First-principles data

crystal	space group	theory	result
B27 FeB	-	r²SCAN	r²SCAN-calculated μ_0M_s 0.00 T
Mn3CuPo4	P4/nmm	r²SCAN	r²SCAN-calculated μ_0M_s 0.00 T
Mn3Fe2Ir2Ga	P-4m2	r²SCAN	r²SCAN-calculated μ_0M_s 0.25 T; self-consistent r2SCAN anisotropy field 81.0 T; (BH)max upper limit (r2SCAN, self-consistent) 13 kJ/m³; hardness parameter κ from self-consistent r2SCAN calculations 12.65
WFe3P2	Pmn21	r²SCAN	r²SCAN-calculated μ_0M_s 0.00 T
Cr1 O4 Os1	P2/c	r²SCAN	r²SCAN-calculated μ_0M_s 0.00 T
Al1 Mn1 Th1	Imma	r²SCAN	r²SCAN-calculated μ_0M_s 0.00 T
Fe1 Ir1	P-6m2	r²SCAN	r²SCAN-calculated μ_0M_s 0.00 T
Co2 Ir1 Sb1	I-4m2	r²SCAN	r²SCAN-calculated μ_0M_s 0.52 T; self-consistent r2SCAN anisotropy field -13.4 T; (BH)max upper limit (r2SCAN, self-consistent) 0 kJ/m³; hardness parameter κ from self-consistent r2SCAN calculations 0.00
Fe1 Ni1	Pmma	r²SCAN	r²SCAN-calculated μ_0M_s 1.86 T; self-consistent r2SCAN anisotropy field 0.8 T; (BH)max upper limit (r2SCAN, self-consistent) 681 kJ/m³; hardness parameter κ from self-consistent r2SCAN calculations 0.47
La3 Mn2 N4 P1	P4/mmm	r²SCAN	r²SCAN-calculated μ_0M_s 0.00 T
Mn5GaSe8	F-43m	r²SCAN	r²SCAN-calculated μ_0M_s 0.45 T
Fe1 Ni7	P-6m2	r²SCAN	r²SCAN-calculated μ_0M_s 1.11 T; self-consistent r2SCAN anisotropy field 0.4 T; (BH)max upper limit (r2SCAN, self-consistent) 226 kJ/m³; hardness parameter κ from self-consistent r2SCAN calculations 0.43